Relaxed structures from a DFT study of Zn substituting for Al at the Σ5 (310)[001] symmetric tilt grain boundary in CsCl-type RhAl

They can include metastable forms and reference structures, such as a clean host or a free molecule. Learned potentials proposed many of the starting structures, and made any amorphous part.

A slab (Al77Rh78Zn), relaxed in r2SCAN with the first 24 atoms held:
156
Lattice="8.9356 0 0 0 9.419 0 0 0 38.47" pbc="T T F"
Al 1.491 3.22 15.878
Al 4.47 3.22 15.878
Al 7.448 3.22 15.878
Rh 0.002 1.298 16.538
Rh 2.98 1.298 16.538
Rh 5.959 1.298 16.538
Al 1.491 6.065 16.52
Al 4.47 6.065 16.52
Al 7.448 6.065 16.52
Rh 0.002 4.334 17.822
Rh 2.98 4.334 17.822
Rh 5.959 4.334 17.822
Al 1.491 8.882 17.813
Al 4.47 8.882 17.813
Al 7.448 8.882 17.813
Rh 0.002 1.294 19.109
Rh 2.98 1.294 19.109
Rh 5.959 1.294 19.109
Al 1.491 6.041 19.126
Al 4.47 6.041 19.126
Al 7.448 6.041 19.126
Al 1.491 3.213 19.758
Al 4.47 3.213 19.758
Al 7.448 3.213 19.758
Al 1.491 3.188 6.507
Al 4.47 3.188 6.507
Al 7.448 3.188 6.507
Rh 0.001 1.378 7.341
Rh 2.98 1.378 7.341
Rh 5.958 1.378 7.341
Al 1.49 8.893 8.113
Al 4.469 8.893 8.113
Al 7.447 8.893 8.113
Rh 0.002 4.241 8.199
Rh 2.981 4.241 8.199
Rh 5.959 4.241 8.199
Al 1.491 2.377 9.121
Al 4.469 2.377 9.121
Al 7.448 2.377 9.121
Rh 0 7.112 9.133
Rh 2.979 7.112 9.133
Rh 5.957 7.112 9.133
Al 1.491 5.23 9.983
Al 4.469 5.23 9.983
Al 7.448 5.23 9.983
Rh 0.001 0.486 10.088
Rh 2.98 0.486 10.088
Rh 5.958 0.486 10.088
Al 1.49 7.984 10.945
Al 4.469 7.984 10.945
Al 7.447 7.984 10.945
Rh 0.002 3.313 11.01
Rh 2.98 3.313 11.01
Rh 5.959 3.313 11.01
Al 1.49 1.414 11.94
Al 4.469 1.414 11.94
Al 7.447 1.414 11.94
Rh 0.001 6.098 11.978
Rh 2.98 6.098 11.978
Rh 5.958 6.098 11.978
Al 1.491 4.205 12.873
Al 4.469 4.205 12.872
Al 7.448 4.205 12.872
Rh 0.001 8.924 12.861
Rh 2.98 8.924 12.861
Rh 5.958 8.924 12.861
Rh 0.001 2.345 13.82
Rh 2.98 2.345 13.82
Rh 5.958 2.345 13.82
Al 1.491 7.049 13.834
Al 4.469 7.049 13.834
Al 7.448 7.049 13.834
Al 1.491 0.437 14.751
Al 4.469 0.437 14.751
Al 7.448 0.437 14.751
Rh 0.001 5.091 14.783
Rh 2.98 5.091 14.783
Rh 5.958 5.091 14.783
Rh 0.002 7.951 15.736
Rh 2.981 7.951 15.736
Rh 5.959 7.951 15.736
Rh 0 7.935 19.902
Rh 2.979 7.935 19.902
Rh 5.958 7.935 19.903
Al 1.49 0.422 20.874
Al 4.469 0.422 20.874
Al 7.447 0.422 20.874
Rh 0.001 5.08 20.886
Rh 2.98 5.08 20.886
Rh 5.958 5.08 20.887
Rh 0.001 2.324 21.835
Rh 2.979 2.324 21.835
Rh 5.958 2.325 21.837
Al 1.49 7.029 21.796
Al 4.47 7.029 21.796
Al 7.447 7.029 21.797
Al 1.49 4.177 22.772
Al 4.468 4.177 22.774
Al 7.448 4.177 22.774
Rh 0.001 8.91 22.779
Rh 2.98 8.91 22.779
Rh 5.958 8.911 22.78
Al 1.49 1.393 23.689
Al 4.468 1.394 23.69
Al 7.447 1.394 23.69
Rh 0.001 6.087 23.698
Rh 2.98 6.087 23.698
Rh 5.958 6.086 23.701
Al 1.49 7.981 24.648
Al 4.468 7.979 24.65
Al 7.448 7.979 24.65
Rh 0.003 3.264 24.658
Rh 2.978 3.264 24.658
Rh 5.958 3.266 24.661
Rh 0.001 0.464 25.587
Rh 2.979 0.464 25.587
Rh 5.957 0.463 25.591
Al 1.49 5.154 25.603
Al 4.462 5.152 25.608
Al 7.454 5.152 25.608
Rh 0.002 7.056 26.516
Rh 2.977 7.056 26.516
Rh 5.957 7.052 26.516
Al 1.49 2.337 26.585
Al 4.467 2.337 26.573
Al 7.449 2.337 26.573
Rh -0.001 4.21 27.448
Rh 2.98 4.21 27.448
Rh 5.957 4.207 27.453
Al 1.49 8.975 27.477
Al 4.467 8.976 27.477
Al 7.448 8.976 27.477
Al 1.489 6.092 28.413
Al 4.466 6.106 28.409
Al 7.448 6.106 28.409
Rh 2.996 1.435 28.491
Rh 8.92 1.436 28.491
Rh 5.958 1.454 28.507
Rh 0.002 8.022 29.268
Rh 2.977 8.022 29.269
Rh 5.957 8.022 29.269
Al 4.455 3.335 29.469
Al 7.46 3.335 29.469
Zn 1.489 3.264 29.591
Rh 2.988 5.244 30.199
Rh 5.957 5.222 30.19
Rh 8.925 5.244 30.199
Al 1.49 0.434 30.325
Al 4.468 0.419 30.331
Al 7.447 0.419 30.33
Al 1.489 6.979 31.201
Al 4.466 6.968 31.207
Al 7.448 6.968 31.207
Rh 0.002 8.781 31.97
Rh 2.977 8.781 31.971
Rh 5.957 8.774 31.971

A slab (Al77Rh78Zn), relaxed in r2SCAN with the first 24 atoms held:
156
Lattice="8.9356 0 0 0 9.419 0 0 0 38.47" pbc="T T F"
Al 1.491 3.22 15.878
Al 4.47 3.22 15.878
Al 7.448 3.22 15.878
Rh 0.002 1.298 16.538
Rh 2.98 1.298 16.538
Rh 5.959 1.298 16.538
Al 1.491 6.065 16.52
Al 4.47 6.065 16.52
Al 7.448 6.065 16.52
Rh 0.002 4.334 17.822
Rh 2.98 4.334 17.822
Rh 5.959 4.334 17.822
Al 1.491 8.882 17.813
Al 4.47 8.882 17.813
Al 7.448 8.882 17.813
Rh 0.002 1.294 19.109
Rh 2.98 1.294 19.109
Rh 5.959 1.294 19.109
Al 1.491 6.041 19.126
Al 4.47 6.041 19.126
Al 7.448 6.041 19.126
Al 1.491 3.213 19.758
Al 4.47 3.213 19.758
Al 7.448 3.213 19.758
Al 1.491 3.189 6.508
Al 4.47 3.189 6.508
Al 7.448 3.189 6.508
Rh 0.001 1.379 7.342
Rh 2.98 1.379 7.343
Rh 5.958 1.379 7.343
Al 1.49 8.893 8.114
Al 4.469 8.893 8.114
Al 7.447 8.893 8.114
Rh 0.002 4.241 8.2
Rh 2.981 4.241 8.2
Rh 5.959 4.241 8.2
Al 1.491 2.377 9.122
Al 4.469 2.377 9.122
Al 7.448 2.377 9.122
Rh 0 7.113 9.134
Rh 2.979 7.113 9.134
Rh 5.957 7.113 9.134
Al 1.49 5.23 9.983
Al 4.469 5.23 9.983
Al 7.448 5.23 9.983
Rh 0.001 0.486 10.089
Rh 2.979 0.486 10.09
Rh 5.958 0.486 10.09
Al 1.49 7.984 10.946
Al 4.469 7.984 10.946
Al 7.447 7.984 10.946
Rh 0.002 3.313 11.011
Rh 2.98 3.313 11.011
Rh 5.959 3.313 11.011
Al 1.49 1.415 11.94
Al 4.469 1.415 11.94
Al 7.447 1.415 11.94
Rh 0.001 6.098 11.979
Rh 2.98 6.098 11.979
Rh 5.958 6.098 11.979
Al 1.491 4.205 12.873
Al 4.469 4.205 12.873
Al 7.448 4.205 12.873
Rh 0.001 8.924 12.862
Rh 2.98 8.924 12.862
Rh 5.958 8.924 12.862
Rh 0.001 2.345 13.82
Rh 2.98 2.345 13.82
Rh 5.958 2.345 13.82
Al 1.491 7.049 13.834
Al 4.469 7.049 13.834
Al 7.448 7.049 13.834
Al 1.491 0.437 14.751
Al 4.469 0.437 14.751
Al 7.448 0.437 14.751
Rh 0.001 5.091 14.783
Rh 2.98 5.091 14.783
Rh 5.958 5.091 14.783
Rh 0.002 7.951 15.736
Rh 2.98 7.951 15.736
Rh 5.959 7.951 15.736
Rh 0 7.935 19.902
Rh 2.979 7.935 19.902
Rh 5.958 7.935 19.902
Al 1.49 0.422 20.874
Al 4.469 0.422 20.874
Al 7.447 0.422 20.874
Rh 0.001 5.079 20.885
Rh 2.98 5.079 20.885
Rh 5.958 5.079 20.886
Rh 0.001 2.323 21.836
Rh 2.979 2.323 21.836
Rh 5.958 2.323 21.837
Al 1.49 7.029 21.794
Al 4.469 7.029 21.794
Al 7.447 7.029 21.794
Al 1.49 4.175 22.771
Al 4.469 4.175 22.772
Al 7.447 4.175 22.772
Rh 0.001 8.91 22.778
Rh 2.98 8.91 22.778
Rh 5.958 8.91 22.78
Al 1.49 1.392 23.691
Al 4.468 1.391 23.692
Al 7.447 1.391 23.692
Rh 0.001 6.086 23.695
Rh 2.98 6.086 23.695
Rh 5.958 6.086 23.696
Al 1.49 7.98 24.648
Al 4.469 7.979 24.649
Al 7.447 7.979 24.649
Rh 0.001 3.264 24.659
Rh 2.98 3.264 24.66
Rh 5.958 3.263 24.662
Rh 0.001 0.459 25.59
Rh 2.979 0.459 25.59
Rh 5.957 0.46 25.595
Al 1.49 5.155 25.595
Al 4.468 5.155 25.597
Al 7.447 5.155 25.597
Rh 0.002 7.052 26.512
Rh 2.977 7.052 26.512
Rh 5.957 7.051 26.518
Al 1.49 2.332 26.574
Al 4.469 2.331 26.577
Al 7.446 2.331 26.577
Rh 0.001 4.211 27.444
Rh 2.979 4.211 27.445
Rh 5.957 4.209 27.449
Al 1.49 8.975 27.492
Al 4.465 8.966 27.483
Al 7.45 8.966 27.483
Al 1.489 6.107 28.408
Al 4.458 6.116 28.413
Al 7.456 6.116 28.413
Rh 5.958 1.445 28.513
Rh 2.998 1.452 28.482
Rh 8.918 1.452 28.482
Rh 0.005 8.015 29.277
Rh 2.974 8.015 29.277
Rh 5.957 8.02 29.278
Al 1.489 3.307 29.47
Al 4.467 3.322 29.471
Al 7.447 3.322 29.471
Rh 0.002 5.205 30.187
Rh 2.975 5.205 30.188
Rh 5.956 5.216 30.184
Al 4.447 0.401 30.336
Al 7.468 0.401 30.336
Zn 1.49 0.529 30.387
Al 4.47 6.943 31.216
Al 7.444 6.943 31.216
Al 1.489 6.959 31.2
Rh 3.005 8.712 31.988
Rh 8.909 8.712 31.987
Rh 5.957 8.766 31.972
